Simulation summary

## Al4Co5Ti [P4/mmm], +1% uniaxial strain along [110]
DFT-r2SCAN results
calculated VBM–CBM gap: 0.0 eV

## monoclinic Gd2O3 [C2/m]
DFT-HSE06 results
net magnetic moment μ: 2.8 μB/atom

## HfScP [P4/nmm]
WC results
density of states within about 0.2 eV of the Fermi energy: 0.824 states/eV per atom

## Bi2Ba4Se [I4/mmm]
DFT-HSE06 results
calculated VBM–CBM gap: 0.7 eV

## NiAg2W3 [P4/mmm]
HSE03 results
V/N: 15 A^3/atom

## GaTa2C [R-3m]
HSE12s results
density of states within about 0.2 eV of the Fermi energy: 0.416 states/eV per atom
Fermi-surface average of vF: 5.802 10⁵ m/s

## CdMg2GeS4 [Cm]
DFT (LDA) results
remark: doubtful: it includes the strain energy of another functional's geometry
formation enthalpy: -1.0 eV atom⁻¹

## Zn2InAs2 [I4/mmm]
DFT (LDA) results
V/N: 20 A^3/atom

## TlLaSe2 [R-3m]
PET-OMat-S (machine-learned potential) results
K0: 34 GPa

## Al3Lu9SO2 [P-3m1]
DFT-PBEsol results
calculated VBM–CBM gap: 0.0 eV

## Sr2Pt3LiSb4 [P-4m2]
DFT-r2SCAN results
crystallographic density Dx: 8.825 g cm⁻³
mean nearest-neighbor separation: 2.849 Å
length of lattice vector a: 4.649 Å
length of lattice vector c: 10.92 Å
average Li-site bond length (4 nearest neighbors): 2.740 Å

## Ti3Sc2N4 [P-3m1], +2% biaxial strain in the (0001) plane
DFT-r2SCAN results
V/N: 12 A^3/atom